According to PET-OMat-S (machine-learned potential), Cd₅HgSe₆ in No. 157 has a ΔHf of -0.55 eV/atom. According to DFT-r2SCAN, BeZnSe2 in Pna21 has a ΔHf of -0.88 eV/atom. According to optB88-vdW, La₂S₂Te in No. 71 (remark: doubtful: it includes the strain energy of another functional's geometry) has a ΔHf of -2.12 eV/atom. According to SevenNet-l3i5 (machine-learned potential), Al₄HfTiO₁₀ in No. 38 has a ΔHf of -3.08 eV/atom. According to DFT-PBEsol, Cs₂MoCl₅ in No. 123 (remark: not the ground state) has a ΔHf of -1.51 eV/atom. According to PET-MAD-S 1.6 (machine-learned potential), W₂CSi in No. 25 has a ΔHf of 0.07 eV/atom. At the DFT-r2SCAN level, Cs₂PdSe₂ in No. 71 shows a ΔHf of -1.06 eV/atom. According to rVV10, MgZnSi2Sb2P2 in C2 (remark: doubtful: it includes the strain energy of another functional's geometry) has a ΔHf of -0.12 eV/atom. According to DFT-PBEsol, Cu2MnSiSe2Te2 in Fmm2 has a ΔHf of -0.14 eV/atom. According to DFT-r2SCAN, Ta₅NbCd₃Ag in No. 38 has a ΔHf of 0.16 eV/atom. At the AM05 level, YCd2SbO6 in R3 (remark: doubtful: it includes the strain energy of another functional's geometry) shows a ΔHf of -1.81 eV/atom. According to DFT-r2SCAN, Ga₆P₂As₃Sb in No. 156 has a ΔHf of -0.39 eV/atom. At the LAK level, Ga₄As₃Bi in No. 215 shows a ΔHf of -0.31 eV/atom. At the DFT-HSE06 level, Cd₅Hg₂S₆Se in No. 44 shows a ΔHf of -0.63 eV/atom. At the DFT-HSE06 level, Ti2VC2 in R-3m shows a ΔHf of -0.77 eV/atom. At the SG4 level, Hf₂Zr₂CN₃ in No. 156 shows a ΔHf of -1.59 eV/atom. At the WC level, CaGa₄O₇ in No. 15 (remark: doubtful: it includes the strain energy of another functional's geometry) shows a ΔHf of -2.03 eV/atom. At the DFT (LDA) level, Ti₄S₂Se₅Te in No. 156 (remark: doubtful: it includes the strain energy of another functional's geometry) shows a ΔHf of -1.16 eV/atom. According to OFR2, Ti₄AuAsC₂ in No. 187 (remark: doubtful: it includes the strain energy of another functional's geometry) has a ΔHf of -0.88 eV/atom. According to AM05+SOC, MgZnSn in No. 216 has a ΔHf of -0.09 eV/atom. At the DFT (LDA) level, Ta₃TiC₄ in No. 47 shows a ΔHf of -0.77 eV/atom. At the DFT-r2SCAN level, MgGeP₂ in No. 33 shows a ΔHf of -0.40 eV/atom. According to optPBE-vdW, Mg₂SnO₄ in No. 74 (remark: doubtful: it includes the strain energy of another functional's geometry) has a ΔHf of -2.44 eV/atom. According to DFT-HSE06, Mo₃N in No. 187 has a ΔHf of 0.01 eV/atom.